| Compound | Symmetry | Case | Theory | Remark | Lowest principal value of the elastic dipole (positive if it expands the crystal) (charge 0) [eV] | Middle principal value of the elastic dipole (positive if it expands the crystal) (charge 0) [eV] | Highest principal value of the elastic dipole (positive if it expands the crystal) (charge 0) [eV] |
|---|---|---|---|---|---|---|---|
| monoclinic HfO2 | P21/c, no. 14 | Ti-for-Hf substitution adjacent to a Mg-for-Hf substitution, most stable geometry for each charge state | HSE06 | not checked against measurements | -13.1 | -7.5 | -3.0 |